PBEsol on HSE06 geometries run on 4H-SiC, Sc substitutional on Si neighboring an interstitial O atom, 4H polytype, charge +1, spin 1, on the quasi-cubic site of Si, about C1 symmetry, nucleus: Si with 1 O at 1.68 Å and 3 C at 1.84 to 1.86 Å, 2.63 Å from the atom with the most spin (remark: the ground state is unsure; the isotropic part lacks core polarization) finished: isotropic ²⁹Si hyperfine parameter A_iso = -14.6 MHz, ²⁹Si anisotropic hyperfine parameter b (with A∥ = a + 2b) = -1.90 MHz
r2SCAN on HSE06 geometries run on Si-I, Zn at a substitutional site neighboring an interstitial Na atom, charge 0, spin 1/2, about Cs symmetry, nucleus: Si with 4 Si at 2.35 to 2.36 Å, 3.75 Å from the atom with the most spin, mean of 2 alike (remark: probably depends on the cell's size; the isotropic part lacks core polarization) finished: isotropic ²⁹Si hyperfine parameter A_iso = -16.5 MHz, ²⁹Si anisotropic hyperfine parameter b (with A∥ = a + 2b) = -4.80 MHz